Within DFT-LDA, rhombohedral Al₈PAs₆Sb (R3m) is found to have a hole mass (harmonic mean over directions) of 0.295 m_e.
MgHgTe2 (P3m1) was studied in GGA-PBEsol (remark: doubtful: the gap is so narrow that the bands may be inverted), where its hole mass (harmonic mean over directions) equals 0.114 m_e.